DFT results

At the HSE06 hybrid DFT level, Cs6NiSi2S8 in P-1 shows a calculated band gap of 3.09 eV.